First-principles data

| Compound | Space group | Case | Method | Remark | Result |
|---|---|---|---|---|---|
| W3VCN | Imm2 | - | HSE06 | - | density of states within about 0.2 eV of the Fermi level 0.255 states/eV per atom |
| SnGeS4 | I-4 | +1.5% biaxial strain in the (100) plane | r2SCAN | - | energy relative to the unstrained cell 1.732 meV/atom; mean in-plane stress, positive in tension 0.685 GPa |
| Pd2CuSn4 | R-3m | - | r2SCAN | without LO-TO splitting | highest zone-center phonon 214 cm-1 |
| TiZn2 | P-62m | - | PBEsol | - | elastic constant C44 101.7 GPa; Poisson's ratio (Hill average) 0.256; longitudinal speed of sound in a polycrystal 5.591 km/s; transverse speed of sound in a polycrystal 3.204 km/s; elastic Debye temperature 434.6 K |
| Sr2CdO3 | I4/mmm | pressure: 8 GPa | HSE06 | - | theoretical smallest direct gap 3.585 eV |
| Ba2CaZn3O3S3 | R3 | -4.5% (0001) biaxial strain, out-of-plane dimension fixed | r2SCAN | - | static dielectric constant 9.8 |
| Ca2ZnO3 | Immm | - | LDA | - | theoretical band gap 2.83 eV |
| Sc2Nb2SnGe | Imma | - | HSE06 | - | density of states within about 0.4 eV of the Fermi level 0.644 states/eV per atom; highest zone-centre vibration of the computed cell 263.8 cm⁻¹ |
| Rb3LuBrCl5 | P1 | - | r2SCAN | - | mean distance from Br to its nearest neighbour 2.785 Å |
| CdScGaSe2Te2 | C2 | - | MACE-MPA-0 (machine-learned potential) | - | formation energy -0.74 eV/atom |
| Ag2GaBS4 | I-4 | - | PBEsol | - | elastic Debye temperature 279.8 K |
| Ge2Y2S5 | P-3m1 | cell parameters taken from Ge2Bi2S5 | r²SCAN+rVV10 | without LO-TO splitting | highest zone-center phonon 313 cm-1 |
| Hf2N2S | P-3m1 | - | revM06 | - | theoretical smallest direct gap 4.582 eV |
| ordered Mg0.75Hg0.25Te | P-43m | - | HSE06 | - | lattice constant a 6.488 Å; density 4.767 g/cm³; mean distance to the nearest neighbour 2.803 Å; shortest distance from Te to its first shell of neighbours 2.797 Å; longest distance from Te to its first shell of neighbours 2.847 Å |
| Hf2NbV5S12 | P1 | - | r²SCAN-L | doubtful: it includes the strain energy of another functional's geometry | energy of mixing from HfNb3S6 and HfV3S6 in the R-3 structure 3.570 meV/atom |
| SrInS2Cl | C2/m | - | r²SCAN+SOC | - | theoretical smallest direct gap 2.294 eV |